Calculated properties

(Gd, H) co-doped anatase TiO₂ (1 Gd_Ti + 1 H_i in 16 f.u.), lowest-energy configuration found, zero stress, space group Pm, axes of the ideal anatase cell with a ≤ b | DFT (PBEsol) (remark: not checked against measurements) | unit cell parameter a: 3.788 Å | cell length b: 3.798 Å | c-axis length: 9.772 Å | volume per formula unit: 35.14 Å^3 | largest deviation of α, β or γ from 90°: 0.5 °